First-principles data

Formula; Symmetry; Case; Method; Remark; Result
TiIr; -; (010) film, about 8 Å thick ({110} on the underlying tetragonal axes), with Co for the outermost Ir; r2SCAN-L; -; density of states within about 0.2 eV of the Fermi energy 1.130 states/eV per atom
Mg4La2PdPt; Amm2; -; LDA (VWN); -; density of states within about 0.4 eV of the Fermi energy 0.600 states/eV per atom
VPd(1 0 0) surface; Pnma; 4.6 Å film; PBEsol+DMFT; -; "maximum PM-phase persistent d-shell moment 0.328 μB; highest instantaneous on-site magnetic moment of the d electrons 1.896 μB; quasi-particle mass in units of the bare band mass 1.277"
Zr6IrBi2; P-62m; -; PET-OMat-S (machine-learned potential); -; "C44 57.97 GPa; frequency of the highest optical mode at Γ in the computed cell 213.1 cm^-1; Poisson's ratio (Voigt–Reuss–Hill average) 0.315; v_L (polycrystal) 4.177 km/s; polycrystalline transverse sound velocity 2.171 km/s; Θ_D (elastic) 254.8 K"
MnFe2PdNi2; -; (110) surface slab, about 7 Å thick, with Re for the outermost Mn; DFT-PBEsol; -; E_vac − E_F 4.82 eV
Mg2Au4AgZn; P4/mmm; neutral Ag_Au, 32-atom cell, from the pure elements; DFT-PBEsol; -; formation energy 0.37 eV
La3Rh7Au2; C2/m; neutral Rh vacancy (6-fold site), 36-atom cell, from the pure elements; DFT-PBEsol; -; formation energy 2.27 eV
V4Ni2P3(0 1 0) surface; Amm2; 10.5 Å film; DFT-PBEsol; -; E_vac − E_F 4.18 eV
Sr3Hf2O7; Ccce; S_O (site 2 of 3), 1 in 14; DFT-HSE06; doubtful: it includes the strain energy of another functional's geometry; substitutional energy 2.31 eV
BaSrZn2Sn2; P-3m1; neutral Zn-on-Sn antisite, 24-atom cell, from the pure elements; DFT-HSE06; doubtful: it includes the strain energy of another functional's geometry; formation energy 1.57 eV
CaI2; R-3m; sheet, 2 layers; PBEsol+D3(BJ); -; VBM depth below vacuum 6.72 eV
CaY2Cu6; P6/mmm; neutral V_Y, 27-atom cell; DFT-HSE06; -; density of states within about 0.4 eV of the Fermi energy 0.436 states/eV per atom
In4Ga4SSe7; P1; neutral V_Ga (site 1 of 4), 32-atom cell, from the pure elements; rVV10; -; formation energy 2.24 eV
BaZnP2O7; P-1; Rb_Ba, 1 in 4; HISS; doubtful: the cell isn't fully relaxed; "computed max. energy gap near E_F 5.121 eV; computed HOMO-LUMO energy gap ΔE_HL 2.255 eV; total magnetic moment per cell 1 μB; largest single-site spin moment (m_max) 0.673 μB"
Sc4Rh5In; P4/mmm; neutral V_Rh (next to 6 Rh and 8 Sc), 40-atom cell, from the pure elements; r2SCAN+D3(BJ)+SOC; doubtful: it includes the strain energy of another functional's geometry; formation energy 2.91 eV
Y5PdTe4; -; (110) surface slab, about 13 Å thick (on the ordered crystal's own axes); SG4; -; density of states within about 0.2 eV of the Fermi energy 0.759 states/eV per atom
BaZnP; -; (010) film, about 12 Å thick (on the ordered crystal's own axes), with Cu for the outermost Zn; DFT-r2SCAN; -; EA 2.03 eV
Ag3Cu7(1 1 0) surface; P4/mmm; 8.0 Å film; DFT-HSE06; -; E_vac − E_F 4.42 eV
Au3Sn2; Fdd2; -; DFT-PBEsol; -; density of states within about 0.2 eV of the Fermi energy 0.294 states/eV per atom
Li2PbGeS2Se2; P2; -; DFT-r2SCAN; -; m_h* (harmonic average over directions) 0.636 m0
Fe3PtNi2; -; (110) film, about 7 Å thick (on the ordered crystal's own axes), with W for the outermost Fe; DFT-r2SCAN; -; net magnetic moment μ 0.50 μ_B/atom
Zr6Fe7(10-11) surface; R-3m; 12.7 Å film; DFT-r2SCAN; doubtful: it includes the strain energy of another functional's geometry; specific surface energy 2.12 J m-2
Ca9TeSe2C9; P-62m; -; MACE-MPA-0 (machine-learned potential); -; cell volume per atom 19.5 Å³/atom
Au5Ag2(0 0 1) surface; C2/c; 7.5 Å film; rev-vdW-DF2; -; E_vac − E_F 5.05 eV